{"compound": "NiPdSi2", "space_group": "Pmc21, No. 26", "system": "(010) facet, film 17.8 angstroms in thickness", "method": "PBE", "surface energy [J/m2]": 1.70}